Simulation summary

1. Ti impurity at the Sigma 11 (113) symmetric tilt boundary about [1-10] in fcc Al, solute at the Al site with the most free volume, 1 atom per 0.93 nm²: r2SCAN (remark: this method missed its lab check; may depend on the cell's size) solute segregation energy, referenced to a substitutional site in bulk Al (negative values favour segregation) -0.05 eV